We ran DFT (PBE) on LuOHF2 in Pnma, orthorhombic and found that its theoretical minimum direct band gap is 5.33 eV.

When NbMnCsO4 in I-4, tetragonal is calculated with r2SCAN+U, the volumetric mass density is 3.51 g/cm³ and the formation energy with respect to competing phases is 69 meV/atom.